Q: What does r2SCAN give for TiAuS2 (P63/mmc)?
A: The average Bader charge of Au is 0.18 e, the average Bader charge of Ti is 1.66 e and the average Bader charge of S is -0.92 e.

Q: What does r²SCAN+rVV10 give for K2NaTlBr4 (P2/m)?
A: The electron effective mass along b is 0.45 mₑ, the electron effective mass me* along the c direction is 0.49 mₑ and the electron effective mass m* parallel to the reciprocal axis a* is 1.9 mₑ.

Task: estimate the r2SCAN result for Mg4GaSi3 (Pmm2).
Answer: ε2 at 3 eV excluding the intraband (Drude) term 36 and ε2 at 5 eV excluding the intraband (Drude) term 6.7

Task: estimate the r2SCAN result for ordered Rb0.75Li0.25Si (Pnma).
Answer: Si–Si nearest-neighbor distance 2.36 Å, shortest Li–Si bond length 2.59 Å and shortest Rb–Si bond length 3.53 Å